Computed values

Formula, Symmetry, System, Functional, Result
Y8CN3, R-3m, "Hf substituting for Y (next to 3 N), 1 in 32", HSE12s, average DOS within approximately ±0.4 eV of the Fermi level 0.551 states/eV per atom
Sr₄RuFeO₈, "Cmmm, no. 65", -, OFR2, average DOS within approximately ±0.4 eV of the Fermi level 0.209 states/eV per atom; spin polarisation near the Fermi level -6.24 %; largest local magnetic moment (spin contribution) 3.665 μB
ZrS, "P4/nmm, no. 129", "Na_{Zr}, sublattice concentration 1/16", r²SCAN+SOC, average DOS within approximately ±0.4 eV of the Fermi level 0.515 states/eV per atom
TaGe, "P2₁3, no. 198", "Sn_{Ge}, sublattice concentration 1/16", DFT (r2SCAN), average DOS within approximately ±0.4 eV of the Fermi level 0.338 states/eV per atom
SbRh3, Pm-3m, -, DFT (PBEsol), average DOS within approximately ±0.4 eV of the Fermi level 0.795 states/eV per atom
Ca₂Zn₃Ga₄Sn, "C222, no. 21", -, HISS, average DOS within approximately ±0.4 eV of the Fermi level 0.173 states/eV per atom
YPdAuIn, "F-43m, no. 216", -, hybrid DFT (HSE06), average DOS within approximately ±0.4 eV of the Fermi level 0.417 states/eV per atom
WPt₆Cu, "P4/mmm, no. 123", "Au_{Cu}, sublattice concentration 1/4", OFR2, average DOS within approximately ±0.4 eV of the Fermi level 0.732 states/eV per atom
Ta₄Nb₂C₃, "P31m, no. 157", -, DFT (r2SCAN), average DOS within approximately ±0.4 eV of the Fermi level 0.268 states/eV per atom
Ag₄Co₃IrTe₈, "R-3m, no. 166", -, DFT (PBEsol), average DOS within approximately ±0.4 eV of the Fermi level 0.420 states/eV per atom; G_VRH 13.69 GPa; Hill-averaged Young's modulus 38.39 GPa; elastic tensor component C11 76.09 GPa; elastic tensor component C12 42.66 GPa; elastic tensor component C13 53.54 GPa
Sn3Ge3Si, Imm2, -, DFT (PBEsol), average DOS within approximately ±0.4 eV of the Fermi level 0.092 states/eV per atom
Y₈Sn₅Bi, "I-4, no. 82", "neutral Y_{Sn} (site 2 of 2), 28 atoms per supercell", DFT (PBEsol), average DOS within approximately ±0.4 eV of the Fermi level 0.812 states/eV per atom
RhPtPdSn, "Pmmm, no. 47", "neutral Pd_{Pt}, 32 atoms per supercell", DFT (r2SCAN), average DOS within approximately ±0.4 eV of the Fermi level 0.755 states/eV per atom
Pd₃Ge₄, "R-3m, no. 166", "Zn_{Pd} (next to 7 Ge and 1 Pd), sublattice concentration 1/12", r²SCAN+rVV10, average DOS within approximately ±0.4 eV of the Fermi level 0.366 states/eV per atom
TaPt₃Se₈, "P-3m1, no. 164", -, OFR2, average DOS within approximately ±0.4 eV of the Fermi level 0.245 states/eV per atom
HfTe₃, "P2₁/m, no. 11", "Sn_{Hf}, with 8.33% tin", HSEsol, average DOS within approximately ±0.4 eV of the Fermi level 0.299 states/eV per atom
Si₈CGe₇, "Pm, no. 6", "Al_{Si} (site 3 of 8), sublattice concentration 1/16", HISS, average DOS within approximately ±0.4 eV of the Fermi level 0.108 states/eV per atom
ordered MgIn₀.₅Ga₀.₅, "P4/mmm, no. 123", "Zn_{In}, with 12.5% zinc", DFT (r2SCAN), average DOS within approximately ±0.4 eV of the Fermi level 0.342 states/eV per atom
MnGaGe, "P4/nmm, no. 129", "Pb_{Ga}, sublattice concentration 1/8", BEEF-vdW, average DOS within approximately ±0.4 eV of the Fermi level 0.599 states/eV per atom; spin polarisation near the Fermi level 5.28 %; largest local magnetic moment (spin contribution) 2.705 μB
Cr₄SbSe₈, "R-3m, no. 166", "neutral Hᵢ, 26 atoms per supercell", v2-sregTM, average DOS within approximately ±0.4 eV of the Fermi level 0.320 states/eV per atom; spin polarisation near the Fermi level 82.58 %; total magnetic moment per cell 23.05 μB; largest local magnetic moment (spin contribution) 3.150 μB
TaRhNiCu, "I-4m2, no. 119", "Ru_{Rh}, with 12.5% ruthenium", r²SCAN+SOC, average DOS within approximately ±0.4 eV of the Fermi level 0.452 states/eV per atom
TaRuP, "Pnma, no. 62", "neutral Va_{Ta}, 24 atoms per supercell", DFT (PBEsol), average DOS within approximately ±0.4 eV of the Fermi level 0.505 states/eV per atom
TaNbCAs, P-6m2, "Si substituting for As (next to 6 Nb), 1 in 8", DFT (PBEsol), average DOS within approximately ±0.4 eV of the Fermi level 0.331 states/eV per atom
9R-BaRuO₃, "R-3m, no. 166", "In_{Ru} (site 1 of 2), sublattice concentration 1/6", DFT-LDA, average DOS within approximately ±0.4 eV of the Fermi level 0.575 states/eV per atom